Calculated properties

Within r2SCAN+rVV10, the reaction GeH4(g) + H* → GeH3* + H2(g) (exchange with a surface group; the molecule's Ge atom gives one of its own H atoms to the leaving group, and takes the surface's) at a surface Si atom on hydrogen-passivated silicon (001) 2×1 surface at +1.5% strain parallel to the surface (2.44 nm² surface cell) is found to have a zero-point correction to the activation barrier (from the adsorbed state) of -0.12 eV, a zero-point correction to the transition-state energy (relative to the separated reactants) of -0.09 eV, a zero-point correction to the adsorption energy before reaction of 0.03 eV and a zero-point correction to the reaction energy (from the separated reactants to the separated products) of -0.11 eV.

gaseous Zr(CF3)(OMe)3 (name: trimethoxo(trifluoromethyl)zirconium) was studied in ωB97M-V without VV10//ωB97X-D3(BJ), where its dipole moment equals 5.38 D.

Within rev-vdW-DF2, the Mo(C2H5)F3/Mo(110) adsorption system is found to have a net Bader charge on the adsorbate of -1.31 e, a work function change on adsorption (one adsorbate per 1.12 nm²) of -0.33 eV and a highest harmonic wavenumber of the adsorbate of 2985 cm-1.

the gas-phase dissociative ionization e⁻ + GaMe2Et → GaMeEt + CH3⁺ + 2 e⁻ was studied in ωB97M-V//ωB97X-D3(BJ) (remark: not checked against measurements), where its thermochemical threshold energy at 0 K equals 12.95 eV.

Within r2SCAN (VASP), Mg substituting for In at an intrinsic stacking fault (ISF) on (111) in indium phosphide in F-43m (q = -1) is found to have a Bader charge of Mg (on the site nearest the fault plane) of 1.6 e, a shortest Mg-P distance (on the site nearest the fault plane) of 2.530 Å, a displacement of Mg off its site (on the site nearest the fault plane) of 0.00 Å, a Bader charge of Mg (far from the fault) of 1.6 e, a shortest Mg-P distance (far from the fault) of 2.526 Å and a displacement of Mg off its site (far from the fault) of 0.00 Å.

B impurity at the coincidence-matched Ir(111)/bilayer-graphene heterointerface (most stable interstitial site, one solute atom per 0.83 nm², matched at 13:16 surface cells, rotated by 13.9°, graphene strained by -0.5% and -0.5%) was studied in r2SCAN+rVV10 (remark: not checked against measurements; an idealized interface, with no sites tried inside the graphene), where its segregation energy from an interstitial site in bulk Ir (negative if bound) equals -1.31 eV.

Within harmonic transition-state theory on optB88-vdW//rev-vdW-DF2, *CH3CH2C(O)CHCHCHCH + *O → *CH3CH2C(O)CCHCHCH + *OH on Co(0001) (remark: the same calculation in rev-vdW-DF2 missed its lab check on barriers) is found to have a log10 of the forward rate constant in s⁻¹ (200 °C, per site at unit coverages) of -1.1, a log10 of the forward rate constant in s⁻¹ (300 °C, per site at unit coverages) of 1.4, a log10 of the forward rate constant in s⁻¹ (400 °C, per site at unit coverages) of 3.2 and a log10 of the backward rate constant in s⁻¹ (300 °C, per site at unit coverages) of 2.8.

C-alloyed polar Pca2₁ HfO2 with C on 6.25% of cation sites (σ = 0, single SQS configuration, Hf30C2O64) was studied in DFT (LDA) (remark: not checked against measurements), where its lattice constant a equals 5.174 Å, its lattice constant b equals 4.988 Å and its lattice constant c equals 4.999 Å.

Within PBE0-D3(BJ)//ωB97X-D3(BJ), the removal of one iodine atom from an isolated SeI3 molecule to leave SeI2 (remark: not checked against measurements) is found to have a bond dissociation energy at 0 K of 0.58 eV.

intermetallic WAl12 in Im-3 (structure optimized with r2SCAN) was studied in LAK + Boltzmann transport with a constant mean free path (remark: the same calculation in r2SCAN missed its lab check), where its apparent carrier density from the size of the mean Hall coefficient at 295 K equals 1.10 ×10²² cm⁻³ and its Hall mobility at 295 K per nm of mean free path equals 2.48 cm²/(V s).

A surface Si atom (bonded to 4 O; 2.3 Å below the adsorbate-free surface's top heavy atom) beside intact adsorbed TaCl5 on amorphous SiO2 after drying, with 1.4 free OH/nm² and exposed, strained Si centers (surface concentration Γ = 0.69 nm⁻²) was studied in HSE06 ΔSCF on r2SCAN+rVV10 geometries (remark: its lab check passed, but had no case like this; one small patch, and a learned potential made the glass; the surface is metastable, as it has a lower form; at best metastable, as a reacted form is lower; a bond of the surface opens), where its core-level Si 2p3/2 binding energy (from the vacuum level of the adsorbate-free surface, calibrated to one measured line) equals 109.62 eV and its core-level Si 2p3/2 binding-energy shift (relative to the substrate's own line) equals 0.77 eV.

W 3-mer on clean Ge(100) reconstructed p(2×2) with buckled dimers (putative ground state, reactive adsorption included) was studied in DFT-PBEsol (remark: the same calculation in r2SCAN+rVV10 missed its lab check; may include a change of the surface itself; an atom lies within the surface; it reacts with the surface, and a lower structure may well be missing), where its binding energy per atom against isolated adatoms (positive if bound) equals 0.95 eV, its energy per atom relative to the bulk metal equals 1.65 eV and its binding energy per atom against free atoms (positive if bound) equals 7.50 eV.

the gas-phase reaction Ag(NMe2) → Ag + NMe2 was studied in a collision-limit estimate on PBE0-D3(BJ) (remark: not checked against measurements), where its log10 of an upper bound on the high-pressure rate constant in s⁻¹ (200 °C) equals 5.4, its log10 of an upper bound on the high-pressure rate constant in s⁻¹ (300 °C) equals 7.2 and its log10 of an upper bound on the high-pressure rate constant in s⁻¹ (400 °C) equals 8.6.

Si/Ti-terminated TiSi(210) with one Ti atom 0.8 Å below the surface replaced by P (axes b < c < a, P relaxes off the site) was studied in BEEF-vdW on rescaled rev-vdW-DF2 geometries (remark: the same calculation in rev-vdW-DF2 missed its lab check on pure metals), where its substitution energy (P taken from gaseous PH3 minus 3/2 H2, Ti returned to solid Ti) equals 2.35 eV and its segregation energy (from the like site 5.1 Å deep, negative if this site is favored) equals -1.06 eV.

The reaction Mg(acac)* + F* + Hacac(g) → Mg(acac)2* + HF(g) at a top Mg atom (originally bonded to 5 F) on MgF2 (110) (1.58 nm² surface cell) was studied in rev-vdW-DF2//r2SCAN+rVV10 (remark: not checked against measurements; a state may be metastable), where its reaction energy of the ligand's uptake equals 0.30 eV.

aqueous [CrF3(OH)2(H2O)]²⁻ (octahedral, quartet) was studied in B3LYP-D4/C-PCM with no outer waters, where its highest harmonic wavenumber equals 3823 cm-1.

Within LAK on r2SCAN geometries, a Zn atom (neighbours O at 1.91, 1.96 and 1.97 Å; nearest metal Zn at 2.66 Å; 1.71 Å from the defect) at an O vacancy (charge +1; the missing O was bonded to 2 In and 2 Zn; nearest metals Zn at 1.7 Å, In at 2.1 Å, In at 2.2 Å, Zn at 2.9 Å and Zn at 3.4 Å) in amorphous In-Ga-Zn oxide (In:Ga:Zn = 5:1:3) (remark: a learned potential made the glass; the structure isn't a minimum in HSE06; it may ionize in a larger cell; this form is never the stable one in HSE06) is found to have a net s spin on the atom (in its PAW sphere) of 0.041 electrons, a net p spin on the atom (in its PAW sphere) of 0.042 electrons and a net d spin on the atom (in its PAW sphere) of 0.003 electrons.

Within r2SCAN with HSE06 band edges + a polaron self-interaction correction, a Mg atom occupying an Al lattice site in scandium aluminum nitride ScAl7N8 in Cm (ordered alloy, 2a site coordinated by 4 N at an average distance of 1.91 Å, under the growth conditions most favorable for this defect, Δμ_Mg = -0.85 eV and Δμ_Al = -2.23 eV relative to the elemental phases) (remark: the host itself is unstable; the chemical potentials are unsure; not checked against measurements) is found to have a formation energy with Fermi level at valence band top (charge 0) of 1.84 eV.

The shifted antiphase boundary on (110) in GaN in F-43m (repeated every 30 Å) was studied in TASK on r2SCAN geometries (remark: not checked against measurements; a shift away from the gap comes only from the repetition), where its computed band gap narrowing equals 0.143 eV, its valence band edge relative to the perfect crystal's equals 0.154 eV and its conduction band edge relative to the perfect crystal's equals 0.011 eV.

Within optB88-vdW//rev-vdW-DF2, CH3CH(CH2)CH3 adsorbed on Al/Ir-terminated IrAl(110) (surface cell area 1.02 nm²) (remark: not checked against measurements; at best metastable in rev-vdW-DF2; a forced packing, past saturation) is found to have a mean formation energy per adsorbate (7.8 per nm², against CH4(g) and H2(g)) of 4.76 eV.

Within a collision-limit estimate on r2SCAN-D4//PBE0-D3(BJ) with Lindemann falloff, the gas-phase reaction Nb(CH3O)5 → NbO(CH3O)4 + CH3 (remark: not checked against measurements) is found to have a log10 of an upper bound on the rate constant in s⁻¹ (300 °C, in 100 Pa of N2) of -10.2.

nickel monosilicide in Pnma (structure type MnP, b < a < c, shear plane (101), shear direction [010], all other σij = 0) was studied in DFT-r2SCAN (remark: this method missed its lab check; not well converged with the k-mesh, so an early peak may not be real; the crystal gives way abruptly), where its ideal shear strength (first peak of the true stress) equals 12.7 GPa.

Within RPBE//rev-vdW-DF2, Al(CH3)Cp adsorbed on Al-terminated Al3Ta(110) (remark: the same calculation in rev-vdW-DF2 missed its lab check) is found to have a formation energy (against Al(s), CH4(g) and H2(g)) of 7.10 eV.

a shorted capacitor of polar (Pca21) Hf0.5Zr0.5O2 (001) between Mo(110) electrodes (8 cation planes thick, ordered alloy, bcc Mo strained to fit the film, abrupt single-domain model, polarization counted from cubic fluorite, with Nb in place of all the outermost cations and 1/2 O added for each outermost cation at its top interface, polarized away from the top interface) was studied in HSE06 band edges on the r2SCAN+rVV10 line-up (remark: this method missed its lab check), where its electron barrier (interface that the polarization points away from) equals 2.49 eV, its electron barrier (interface that the polarization points toward) equals 1.88 eV, its hole barrier (interface that the polarization points away from) equals 3.27 eV and its hole barrier (interface that the polarization points toward) equals 3.89 eV.

Within r2SCAN+rVV10, a wurtzite Al0.75Sc0.25N(0001) capacitor with B-terminated TiB2(0001) electrodes under short-circuit boundary conditions (monodomain layer 8 cation planes thick, lower-fraction cation ordered into zigzag chains, abrupt junctions, TiB2 (AlB2 prototype) strained to be commensurate with the layer) (remark: not checked against measurements) is found to have a lower principal strain of the electrode to fit the film (positive if tensile) of 6.1 % and a higher principal strain of the electrode to fit the film (positive if tensile) of 6.8 %.

Within DFT-r2SCAN, an O atom (neighbours Ga at 1.86 Å (which has 4 O), Zn at 1.99 Å (4 O), In at 2.34 Å (6 O), In at 2.44 Å (5 O); 2.9 Å from the defect) at an O vacancy holding one H (charge -1; as H on metal; the missing O was bonded to 2 In and 1 Zn; nearest metals Zn at 1.8 Å, In at 2.3 Å, In at 2.3 Å, Ga at 3.2 Å and Ga at 3.7 Å) in a-InGaZnO4 at a low density of 4.75 g/cm³ (remark: such values missed their lab check; a learned potential made the glass; metals trap two of the electrons, and in HSE06 such forms are almost never as stable as charge +1) is found to have a quadrupole coupling C_Q of ¹⁷O of -3.64 MHz and a field-gradient asymmetry η of 0.50.

Within DFT-HSE06, oxygen vacancy in 3:2:1 amorphous In-Ga-Zn oxide (In:Ga:Zn cation ratio) (remark: a learned potential made the glass; not checked against measurements; the RPA puts such levels lower in energy) is found to have a standard deviation over samples of the transition level (+2/0, between each charge's most stable site) of 0.19 eV.

Within ωB97M(2)//PBE0-D3(BJ), the gas-phase reaction AlMe3(NH2Me) → AlMe3 + MeNH2 (remark: this method missed its lab check) is found to have a bond dissociation enthalpy at 298 K of 110.1 kJ/mol.

the acid hydrolysis of the Si–Si bond in the silicon cluster model SiH2(SiH3)-SiH3 by H3O⁺ in aqueous solution (direct mechanism with no adduct intermediate, 3 additional explicit waters, etchant concentration 1 mol/L) was studied in B3LYP-D4/C-PCM (remark: this method missed its lab check; probably too high, as the hydronium must stay beside the bond), where its Gibbs energy rise at 25 °C (between the two points that set ωB97M-V's barrier) equals 190.9 kJ/mol.

Within r2SCAN+rVV10, Ce-doped o-ZrO2 (Pca2₁) at 6.25% of the cation sites, with the dopants layered in successive adjacent cation planes perpendicular to b (zero external stress, Zr30Ce2O64 periodic cell, one domain, index 1 for the long axis and 3 for the polar axis, pointing along P relative to fluorite) (remark: not checked against measurements) is found to have a piezoelectric constant d33 of -3.4 pm/V, a piezoelectric constant d31 of -2.2 pm/V, a piezoelectric constant d32 of -3.1 pm/V, a piezoelectric constant d15 of -2.6 pm/V, a piezoelectric constant d24 of 8.6 pm/V and a piezoelectric constant d33,f of a clamped film (along c) of -5.21 pm/V.

The B interstitial in trimolybdenum silicide in Pm-3n was studied in r2SCAN + defect scattering theory (remark: not checked against measurements), where its residual resistivity in the dilute limit equals 14.3 μΩ cm per at.%.

the elementary step RhCl(PF3)2* → Rh(PF3)2* + Cl* on H-covered Rh(111) with 12.7 preadsorbed H atoms per nm² (surface cell area 1.57 nm²) was studied in RPBE//rev-vdW-DF2, where its activation barrier from the adsorbed reactant equals 0.27 eV, its energy of the transition state relative to the gas-phase reactant equals -0.90 eV and its energy of the transition state less that on the clean surface, both relative to the gas equals 0.72 eV.